DFT results

amorphous InGaZnO_x (In/Ga/Zn molar ratio 1/3/6), Ga atom (bonded to 4 O; 3.85 Å from the defect) at an O vacancy (charge +2; the missing O was bonded to 1 Ga and 3 Zn; nearest metals Zn at 2.2 Å, Ga at 2.5 Å, Zn at 2.6 Å, Zn at 2.7 Å and Zn at 3.4 Å) by HSE06 on r2SCAN geometries (remark: such values missed their lab check; a learned potential made the glass) → quadrupole coupling C_Q of ⁷¹Ga 11.8 MHz
SiCl4 adsorbed on fluorinated bixbyite In2O3(111), with 10.1 F per nm², coverage 0.56 per nm², intact by ωB97M-V//r2SCAN+rVV10 (remark: not checked against measurements; one of several forms of this termination; at best metastable, as a reacted form is lower in r2SCAN+rVV10; a bond of the surface opens) → adsorption energy (negative if bound) -0.76 eV
SiMe4 adsorbed on bare monoclinic HfO2(-111), coverage 0.76 per nm², intact by ωB97M-V//r2SCAN+rVV10 (remark: not checked against measurements) → adsorption energy (negative if bound) -0.75 eV
otherwise H-terminated Si(001)-(2×1) with rebonded SB steps, reaction SiH3CH3(g) → SiH2CH3* + H* (dissociative adsorption) at two neighbouring rebonded atoms at a step's foot (bare Si and bare Si), 4.73 nm² cell by rev-vdW-DF2//r2SCAN+rVV10 (remark: not checked against measurements) → adsorption energy before reaction (negative if bound) -0.53 eV, reaction energy (from the separated reactants to the product) -2.52 eV